DFT results

r2SCAN gives an O atom (bonded to 2 Ga and 1 Zn; 3.24 Å from the defect) at an O vacancy holding one H (charge -1; as H on metal; the missing O was bonded to 1 In, 1 Ga and 2 Zn; nearest metals Ga at 1.7 Å, Zn at 1.9 Å, In at 2.4 Å, Zn at 2.5 Å and Ga at 3.5 Å) in amorphous InGaZnO4 (cooled at 3 K/ps) (remark: such values missed their lab check; a learned potential made the glass; it may ionize in a larger cell; metals trap two of the electrons, and in HSE06 such forms are almost never as stable as charge +1) a C_Q(¹⁷O) of 4.35 MHz and a quadrupole asymmetry parameter η of 0.43.
LAK on r²SCAN geometries gives an O atom (neighbours Ga at 1.86 Å (which has 5 O), Zn at 1.87 Å (4 O), In at 2.05 Å (5 O); 2.51 Å from the defect) at an O vacancy (charge +2; the missing O was bonded to 2 In and 2 Zn; nearest metals Zn at 2.2 Å, Zn at 2.4 Å, In at 2.5 Å, In at 2.7 Å and Ga at 2.9 Å) in amorphous In-Ga-Zn oxide (In:Ga:Zn = 2:1:1) (remark: such values missed their lab check; a learned potential made the glass; includes a lasting rearrangement of the glass) a C_Q(¹⁷O) of 3.22 MHz and a quadrupole asymmetry parameter η of 0.13.
HSE06 on r²SCAN geometries predicts that an O atom (bonded to 3 In; to 4 In without the defect; 3.96 Å from the defect) at an O vacancy (charge +2; the missing O was bonded to 2 In and 1 Ga; nearest metals In at 2.1 Å, Ga at 2.5 Å, In at 2.6 Å, In at 3.2 Å and In at 3.3 Å) in a-InGaO (In:Ga = 1:1) (remark: such values missed their lab check; a learned potential made the glass; includes a lasting rearrangement of the glass; the sign means little, as η is near 1) has a C_Q(¹⁷O) of 3.07 MHz.
HSE06 on r²SCAN geometries predicts that an O atom (bonded to 1 In, 1 Ga and 1 Zn; 3.62 Å from the defect) at an O vacancy holding two H (charge 0; as two H on metals; the missing O was bonded to 2 In and 1 Zn; nearest metals In at 2.0 Å, Zn at 2.3 Å, In at 2.4 Å, Ga at 2.8 Å and Ga at 3.4 Å) in amorphous In-Ga-Zn oxide (In:Ga:Zn = 3:2:1) (remark: such values missed their lab check; a learned potential made the glass) has a C_Q(¹⁷O) of 3.73 MHz.